DFT results

When a dangling bond of As3≡Ga• type near the In0.5Ga0.5As(110)/Al2O3 interface (1.1 Å into the In0.5Ga0.5As from interface 1, its upper (110) face against Al2O3) is calculated with HSE (remark: one site in one model; one charge is only metastable; this method failed its lab check on Si and SiC), the ET,vert(0→+1) − EV(In0.5Ga0.5As) is 0.30 eV, the E(q = +1, geometry of q = 0) − E(q = +1, relaxed geometry) is 0.72 eV and the mass-weighted distortion ΔQ (+1/0) is 6.4 amu^½ Å.